Simulation summary

compound, theory, intramolecular Ru–H bond length of the adsorbed species [Å]
RuHF4 adsorbed on Al/Ru-terminated RuAl(110), rev-vdW-DF2, 1.73